Computed values

[r2SCAN] rock-salt CrN (Fm-3m), (210) surface, ending in CrN over CrN: moment within spheres of topmost atoms (Cr) = 2.29 μB
[r2SCAN] Sr3Fe2O7 (I4/mmm), (103) surface, ending in half a plane of FeO over half a plane of Sr, O, half a plane of FeO and O: moment within spheres of topmost atoms (Fe) = 3.56 μB
[r2SCAN] CrThS3(100) surface (Pnma, orthorhombic), outermost layer 2 S, subsurface Th and S: moment within spheres of topmost atoms (Cr) = 3.26 μB
[r2SCAN] shandite Co3Sn2S2(10-11) surface, outermost layer half a layer of CoSn, subsurface S: moment within spheres of topmost atoms (Co) = 1.67 μB
[r2SCAN] hexavanadium tridecaoxide (V6O13) (C2/m, monoclinic), (100) face, outermost layer half a layer of O, subsurface O and V: moment within spheres of topmost atoms (V) = 0.71 μB
[r2SCAN] Ba2MnIr3O12(0001) surface (R-3m, rhombohedral), outermost layer half a layer of Mn, subsurface Ba: moment within spheres of topmost atoms (Mn) = 2.27 μB, moment within spheres of topmost atoms (Ir) = 0.45 μB
[r²SCAN+U+rVV10] monoclinic MnSO3·3H2O(10-1) surface, outermost layer H (out of OH), subsurface OH, OH, S, O (out of OH), H, O, Mn, OH2, O, O, OH2, Mn, O, H, OH, S, OH, OH, OH, OH, S, OH and H: moment within spheres of topmost atoms (Mn) = 4.14 μB
[r2SCAN] Ba2SmOsO6(111) surface (Fm-3m, cubic), outermost layer half a layer of Sm, subsurface Ba (remark: The ionisation energy lies outside the usual range, so it may be wrong; 4f moments left out): moment within spheres of topmost atoms (Os) = 1.22 μB